First-principles data

Pb(OH)Cl (C2/m), self-trapped electron by r²SCAN+rVV10 (remark: no self-trapped carrier was found) -> trapping energy 0.00 eV
ytterbium iron silicide YbFe2Si2 (I4/mmm) by DFT (r2SCAN) -> formation energy -0.5 eV/atom
Be2GeSiAs4 (I-4), Ge vacancy by r²SCAN with HSE06 band edges -> unpaired electrons (charge +1) 1, unpaired electrons (charge 0) 0.00
gallium nitride GaN, silicon-aluminum pair (Si(Ga)–Al(Ga)) by hybrid DFT (HSE06) -> net spin moment (charge +1) 0 μB
10H-SiC (P3m1), phosphorus at the carbon position (P(C)), site 1a at 0 0 0.68, in the growth that favours it most by r²SCAN with HSE06 band edges -> formation energy with Fermi level in mid gap 1.50 eV
ZnCo(TeO3)Br2 (Pccn) by r²SCAN+U+rVV10 -> layer thickness between outermost nuclei 6.34 Å, layer spacing in the crystal 7.91 Å, shortest contact between layers 3.33 Å
Ag2Ga2TeSe3 (C2), Ga on Ag's site by r²SCAN+rVV10 with HSE06 band edges (remark: further charges may be stable) -> transition level above valence band (+2/0) 0.82 eV, transition level below conduction band (+2/0) 0.54 eV
Sr2BiV3O11 (P-1), O vacancy, site 2i at 0.47 0.66 0.41 by r²SCAN with HSE06 band edges (remark: further charges may be stable) -> zero phonon line (hole capture at charge +1) 2.67 eV, relaxation energy (hole capture at charge +1) 1.05 eV, mean phonon energy (hole capture at charge +1) 83 meV, lower bound on the Huang Rhys factor (hole capture at charge +1) 12.6, classical barrier to nonradiative capture (hole capture at charge +1) 0.63 eV, emission peak if radiative (hole capture at charge +1) 1.62 eV
scandium indium oxide Sc2In4O9 (P-3c1), hydrogen at an interstitial site (H(i)), in the growth that favours it most by r²SCAN with HSE06 band edges (remark: further charges may be stable) -> formation energy with Fermi level at valence band top (charge +1) -1.81 eV, formation energy with Fermi level at valence band top (charge -1) 6.09 eV
Cd2TeSe (P-4m2), nitrogen at the selenium position (N(Se)), in the growth that favours it most by r²SCAN+rVV10 with HSE06 band edges -> formation energy with Fermi level in mid gap 2.91 eV
CdAlAsSe (R3m), Se vacancy by r²SCAN+rVV10 with HSE06 band edges -> zero phonon line (electron capture at charge +2) 1.31 eV, relaxation energy (electron capture at charge +2) 0.92 eV, mean phonon energy (electron capture at charge +2) 10 meV, lower bound on the Huang Rhys factor (electron capture at charge +2) 89.0, classical barrier to nonradiative capture (electron capture at charge +2) 0.04 eV
Li4Ca2MgSi2N6 (C2/m), lithium monovacancy (V(Li)), in the growth that favours it most by r²SCAN with HSE06 band edges (remark: further charges may be stable) -> formation energy with Fermi level at valence band top (charge 0) 2.02 eV, formation energy with Fermi level at valence band top (charge -1) 2.78 eV
monoclinic HfO2, calcium at the hafnium position (Ca(Hf)) by hybrid DFT (HSE06) (remark: the host may rearrange around Ca_Hf(0); shallow levels aren't counted) -> highest stable charge 0 e
Sr4Nb2O9 (P63/m), (10-10) surface, ending in 2 Sr (out of Sr2Nb2) over 2 O, O, O, 2 Nb (out of Sr2Nb2) and 2 O by DFT (r2SCAN) -> filled surface states above valence top 0.44 eV, empty surface states below conduction bottom 0.95 eV, tensile surface stress averaged over directions 0.7 N/m
Y4N2S3 (Pnnm), C on N's site by r²SCAN with HSE06 band edges -> unpaired electrons (charge +3) 0.00, unpaired electrons (charge +2) 1, unpaired electrons (charge +1) 0.00, unpaired electrons (charge -1) 0.00
Sr3Te2Se (10-10) surface (P-3m1), half a layer of SrSe termination above SrTe, from the bulk band edges by hybrid DFT (HSE06) -> ionization potential 4.8 eV